Simulation summary

ordered Sn0.25Si1.25Ge0.5C (Pmm2), As atom occupying a C lattice site (As(C)) (site 1 of 4), 1 in every 16 substituted / GFN1-xTB (tight binding) / DOS within ~0.4 eV of EF 0.087 states/eV per atom
NbPt8 (I4/mmm) / SevenNet-l3i5 (machine-learned potential) (remark: without LO-TO splitting) / highest optical phonon frequency at Γ 206 cm^-1